Simulation summary

SnPtS₂Se₂, two-dimensional crystal, +0.5% uniaxial strain in its plane, at right angles to a shortest lattice vector by PBE0@PBE (remark: doubtful) => IP 6.35 eV
NiBrI, two-dimensional crystal by PBEsol (remark: doubtful) => IP 4.89 eV
Fe2SbPSe6, sheet by r²SCAN+rVV10 (remark: doubtful) => IP 4.55 eV
ordered SiAs₀.₅P₀.₅, two-dimensional crystal by AM05 => IP 5.46 eV
GeBiSbTe4, sheet by HSE06@PBE => IP 5.29 eV
MnBiSbTe₄, two-dimensional crystal, +2.4% biaxial strain in its plane by r²SCAN+rVV10 => IP 5.04 eV
Cr₄S₃OBr₄, two-dimensional crystal by PBE+U (remark: doubtful) => IP 6.37 eV
BiSbSe3, sheet by PBE => IP 5.53 eV
ordered WS₁.₅Se₀.₅, two-dimensional crystal by PBEsol (remark: doubtful) => IP 5.77 eV
Sn₃PbO₄, two-dimensional crystal, -0.8% uniaxial strain in its plane, at right angles to a shortest lattice vector by rSCAN (remark: doubtful) => IP 5.80 eV
TlGaTe2, sheet, -0.75% uniaxial strain in its plane, at right angles to a shortest lattice vector by HSE06@PBE (remark: doubtful) => IP 4.97 eV
VReS₄, two-dimensional crystal, -2% biaxial strain in its plane by AM05 => IP 5.73 eV
AlBAs₂, two-dimensional crystal by HSE06@PBE => IP 5.44 eV
Cr2I2ClBr3, sheet, +0.5% biaxial strain in its plane by r2SCAN (remark: doubtful) => IP 6.77 eV
BiSb₃Se₃Te₃, two-dimensional crystal, +3% uniaxial strain in its plane, at right angles to a shortest lattice vector by LDA (remark: doubtful) => IP 5.73 eV
SnSe₂, two-dimensional crystal by PBEsol => IP 5.98 eV
AgPb4O4Cl, sheet by PBEsol => IP 5.71 eV
SnSSe, sheet by LDA => IP 6.29 eV
Zn₂NBr, two-dimensional crystal, -2% biaxial strain in its plane by LDA (remark: doubtful) => IP 3.86 eV
Sb2S3, sheet, +1.2% uniaxial strain along a shortest lattice vector by LDA => IP 5.80 eV
PbHgSe₂, two-dimensional crystal by r2SCAN (remark: doubtful) => IP 6.10 eV
Bi₂Se₃, two-dimensional crystal, +2% biaxial strain in its plane by HSE06 => IP 6.52 eV
ordered W₀.₅Mo₀.₅Te₂, two-dimensional crystal by PBE => IP 4.74 eV
AgCrP2Se6, sheet by HSE06 => IP 6.09 eV
In₂Ga₂SSe₃, two-dimensional crystal, +1.2% biaxial strain in its plane by PBEsol (remark: doubtful) => IP 5.89 eV
ZrSnS2Se2, sheet by HSE03 => IP 6.61 eV
PbO, two-dimensional crystal, +2% uniaxial strain along a shortest lattice vector by r2SCAN => IP 5.07 eV
TiPtS3Se, sheet, on the lattice of SnPtS3Se by LDA (remark: doubtful) => IP 6.32 eV
HfSe2, sheet by HSEsol => IP 6.18 eV
WTe₂, two-dimensional crystal, +1.6% biaxial strain in its plane by LAK => IP 4.79 eV
InGaSe₃, two-dimensional crystal, -1% uniaxial strain in its plane, at right angles to a shortest lattice vector by PBEsol (remark: doubtful) => IP 6.05 eV
CdI2, sheet, +1% biaxial strain in its plane by PBEsol => IP 6.36 eV